Calculated properties

PbBr3 [#12] was studied in r2SCAN+rVV10, where its length of lattice vector a equals 9.889 Å, its length of lattice vector b equals 4.800 Å, its c-axis lattice parameter equals 11.79 Å, its ρ equals 5.589 g/cm³, its mean NN distance equals 2.862 Å and its angle between the a and c axes of the conventional cell equals 108.4 deg.